DFT results

KLiNb$_{2}$O$_{6}$ (R3) / PBEsol / mean electronic dielectric constant ε$_{∞}$ 3.634 / directionally averaged long-wavelength refractive index 1.906 / extraordinary minus ordinary refractive index -0.459
CdSnO$_{3}$ (P2$_{1}$/m) / SG4 (remark: doubtful) / mean electronic dielectric constant ε$_{∞}$ 4.463 / directionally averaged long-wavelength refractive index 2.112
Ca$_{2}$AuO$_{2}$Br (R$\bar{3}$m) / LDA / mean electronic dielectric constant ε$_{∞}$ 4.359 / directionally averaged long-wavelength refractive index 2.088 / extraordinary minus ordinary refractive index -0.039
GaAl3BAs5 (Imm2) / PBEsol (remark: doubtful) / mean electronic dielectric constant ε$_{∞}$ 11.48 / directionally averaged long-wavelength refractive index 3.388
RbTlIn2I3Cl (Pm) / PBEsol / mean electronic dielectric constant ε$_{∞}$ 5.271 / directionally averaged long-wavelength refractive index 2.296
RbTeS$_{2}$ (P1) / r2SCAN / mean electronic dielectric constant ε$_{∞}$ 6.663 / directionally averaged long-wavelength refractive index 2.581
ScInN$_{2}$ (P3m1) / PBEsol (remark: doubtful) / mean electronic dielectric constant ε$_{∞}$ 7.352 / directionally averaged long-wavelength refractive index 2.712
Ca$_{3}$PBr$_{2}$Cl (P4/mmm) / PBEsol / mean electronic dielectric constant ε$_{∞}$ 5.035 / directionally averaged long-wavelength refractive index 2.244
KMgSbBr2Cl4 (C2) / PBEsol / mean electronic dielectric constant ε$_{∞}$ 3.359 / directionally averaged long-wavelength refractive index 1.833
Mg3CdSn2O8 (Pm) / r2SCAN+D3(BJ)-ATM / mean electronic dielectric constant ε$_{∞}$ 3.627 / directionally averaged long-wavelength refractive index 1.904
MgZn3Ga2P2N8 (P1) / r2SCAN+D3(BJ)-ATM / mean electronic dielectric constant ε$_{∞}$ 4.875 / directionally averaged long-wavelength refractive index 2.208
Ba$_{3}$Be$_{3}$AsP$_{2}$H$_{3}$ (R3) / PBEsol / mean electronic dielectric constant ε$_{∞}$ 9.544 / directionally averaged long-wavelength refractive index 3.089
BaCuBiSe3 (P21/m) / N12 (remark: doubtful) / mean electronic dielectric constant ε$_{∞}$ 9.479 / directionally averaged long-wavelength refractive index 3.079
SnSiO$_{4}$ (P6$_{3}$mc) / EV93 / mean electronic dielectric constant ε$_{∞}$ 2.160 / directionally averaged long-wavelength refractive index 1.470 / extraordinary minus ordinary refractive index 0.000
SrCaWO5 (P1) / PBEsol / mean electronic dielectric constant ε$_{∞}$ 3.610 / directionally averaged long-wavelength refractive index 1.900
lanarkite (Pb$_{2}$SO$_{5}$) / PBEsol / mean electronic dielectric constant ε$_{∞}$ 4.133 / directionally averaged long-wavelength refractive index 2.033 [lab value: refractive index 1.99 (lanarkite, at 589 nm, single tabulated index)]
SrCaMg$_{4}$O$_{6}$ (C2/m) / PBEsol / mean electronic dielectric constant ε$_{∞}$ 3.560 / directionally averaged long-wavelength refractive index 1.887
Zn3Sb2O6 (P21/c) / PBEsol / mean electronic dielectric constant ε$_{∞}$ 4.200 / directionally averaged long-wavelength refractive index 2.049
ZrSnGeSiO8 (Pm) / r2SCAN / mean electronic dielectric constant ε$_{∞}$ 4.141 / directionally averaged long-wavelength refractive index 2.035
K$_{3}$HSe$_{2}$O$_{8}$ (C2/m) / PBEsol / mean electronic dielectric constant ε$_{∞}$ 2.542 / directionally averaged long-wavelength refractive index 1.594
FrCs3CuBr3 (Amm2) / PBEsol / mean electronic dielectric constant ε$_{∞}$ 3.126 / directionally averaged long-wavelength refractive index 1.768
Na2Tl3Br5 (C2/m) / GAM / mean electronic dielectric constant ε$_{∞}$ 3.949 / directionally averaged long-wavelength refractive index 1.987
Rb$_{6}$BiAsS$_{8}$ (P$\bar{4}$3m) / PBEsol (remark: doubtful) / mean electronic dielectric constant ε$_{∞}$ 4.333 / directionally averaged long-wavelength refractive index 2.082
CsInBr$_{2}$ (C2/c) / PBEsol / mean electronic dielectric constant ε$_{∞}$ 3.841 / directionally averaged long-wavelength refractive index 1.960